{"formula": "H_i defect in amorphous In-Zn oxide, cation ratio In:Zn = 1:2", "case": "mean over samples", "xc": "HSE06 + transition-state theory with r2SCAN prefactors", "remark": "a learned potential made the glass; the activation energy is too high, to judge by measurements", "log₁₀(D / cm² s⁻¹) at 100 °C for E_F = E_CBM, including trapping at q = -1": -17.0, "log₁₀(D / cm² s⁻¹) at 200 °C for E_F = E_CBM, including trapping at q = -1": -13.7, "log₁₀(D / cm² s⁻¹) at 300 °C for E_F = E_CBM, including trapping at q = -1": -11.5, "log₁₀(D / cm² s⁻¹) at 400 °C for E_F = E_CBM, including trapping at q = -1": -10.0}
{"formula": "V_O defect in amorphous InGaZnO4 generated with a cooling rate of 3 K/ps", "case": "168-atom sample no. 1", "xc": "DD-PBE0 + transition-state theory with r2SCAN prefactors", "remark": "a learned potential made the glass; not checked against measurements", "log₁₀(D / cm² s⁻¹) at 100 °C for E_F = E_CBM, including trapping at q = 0": -23.7}
{"formula": "H_i defect in amorphous Sn-Zn oxide, cation ratio Sn:Zn = 1:2", "case": "mean over samples", "xc": "HSE06 + transition-state theory with r2SCAN prefactors", "remark": "a learned potential made the glass; the activation energy is too high, to judge by measurements on In-Ga-Zn oxides", "log₁₀(D / cm² s⁻¹) at 100 °C for E_F = E_CBM, including trapping at q = -1": -16.6, "log₁₀(D / cm² s⁻¹) at 200 °C for E_F = E_CBM, including trapping at q = -1": -13.4, "log₁₀(D / cm² s⁻¹) at 300 °C for E_F = E_CBM, including trapping at q = -1": -11.4, "log₁₀(D / cm² s⁻¹) at 400 °C for E_F = E_CBM, including trapping at q = -1": -9.9}